Formula, Space group, Case, Method, Remark, Result
tetragonal ordered Ge0.25Si0.75O2, "P-4, tetragonal", -, PBE0, -, theoretical band gap 7.76 eV
monoclinic ordered Ge0.5Si0.5O2, "P21, monoclinic", "(001) biaxial strain, ε = -1.5%", PBEsol, -, volume per atom 14.3 Å^3/atom
orthorhombic PbSiCSn, "Pmm2, orthorhombic", -, PBE, doubtful, electronic DOS in a window of about ±0.2 eV centered on the Fermi energy 0.284 states/eV per atom; mean Fermi velocity ⟨vF⟩ 7.298 10⁵ m/s
cubic perovskite BaMoO3, -, -, AM05, -, electronic DOS in a window of about ±0.2 eV centered on the Fermi energy 0.364 states/eV per atom
orthorhombic ZrS2, "Pca21, orthorhombic", -, PBEsol, -, total-energy difference E − E_P42/nmc -130.3 meV atom⁻¹
monoclinic ordered Ge0.75Si0.25, "C2/m, monoclinic", -, PBE, without LO-TO splitting, highest-frequency Γ mode without LO–TO splitting 436 cm-1
Nb2WMo, Cmm2, "+1.6% uniaxial strain along [100], other dimensions held", PET-MAD-S 1.6 (machine-learned potential), -, strain energy per atom 3.395 meV atom⁻¹; uniaxial stress (tension positive) 3.979 GPa
Pd2Ni6GeSi7, Pm, -0.75% uniaxial strain along [010], MS2, -, electronic DOS in a window of about ±0.4 eV centered on the Fermi energy 0.279 states/eV per atom